Calculated properties

r2SCAN meta-GGA gives an In atom (bonded to 4 O; to 5 O without the defect; 2.27 Å from the defect) at an O vacancy (charge +2; the missing O was bonded to 2 In, 1 Ga and 1 Zn; nearest metals In at 2.3 Å, Zn at 2.4 Å, In at 2.4 Å, Ga at 2.7 Å and Zn at 3.2 Å) in amorphous InGaZnO4 (cooled at 3 K/ps) (remark: not checked against measurements; a learned potential made the glass; without the cell's charged background, about 0.2 eV higher per unit of positive charge; with the core hole its sign may differ) an initial-state In 1s core-level binding energy shift relative to the In average in the defect-free film of 0.65 eV and an initial-state ΔBE(In 1s) vs. the same atom without the defect of 0.60 eV.